First-principles data

At the HSE06 level, a pair made of La on the Zr site and W on the Hf site in Hf1 O4 Zr1 in Pc, no. 7 (polar orthorhombic phase, Hf and Zr in alternate (001) planes, charge -2, spin 3/2, about C1 symmetry, nucleus: W with 6 O at 2.05 to 2.21 Å, part of the defect and with the most spin) (remark: transition-metal guests' couplings missed their lab check; much of the isotropic part may be the PAW potential's error; the PAW potential made test molecules' isotropic parts too large; the orbital term is left out, and may be large; the isotropic part lacks core polarization; in a test radical the isotropic part was over 25% off the all-electron value) shows an isotropic ¹⁸³W hyperfine coupling a of -118 MHz.
According to HSE06, W on the Ti site in rutile (TiO$_2$) (charge 0, spin 1, about Cs symmetry, nucleus: W with 6 O at 1.87 to 1.99 Å, part of the defect, 3.61 Å from the atom with the most spin) (remark: transition-metal guests' couplings missed their lab check; much of the isotropic part may be the PAW potential's error; the PAW potential made test molecules' isotropic parts too large; the orbital term is left out, and may be large; the isotropic part lacks core polarization; in a test radical the isotropic part was over 25% off the all-electron value) has an isotropic ¹⁸³W hyperfine coupling a of -47.8 MHz.
According to DD-PBE0 on HSE06 geometries, a substitutional W atom in Ge (at the measured lattice, charge 0, spin 1, about Td symmetry, nucleus: W with 4 Ge at 2.48 Å, part of the defect and with the most spin) (remark: transition-metal guests' couplings missed their lab check; much of the isotropic part may be the PAW potential's error; the PAW potential made test molecules' isotropic parts too large; the orbital term is left out, and may be large; the isotropic part lacks core polarization) has an isotropic ¹⁸³W hyperfine coupling a of -43.9 MHz.
According to DD-PBE0 on HSE06 geometries, interstitial W in As1 Ga1 (charge +3, spin 3/2, about Td symmetry, nucleus: W with 4 Ga at 2.69 to 2.70 Å and 6 As at 2.80 to 2.81 Å, part of the defect and with the most spin) (remark: transition-metal guests' couplings missed their lab check; much of the isotropic part may be the PAW potential's error; the PAW potential made test molecules' isotropic parts too large; the orbital term is left out, and may be large; the isotropic part lacks core polarization) has an isotropic ¹⁸³W hyperfine coupling a of -66.0 MHz.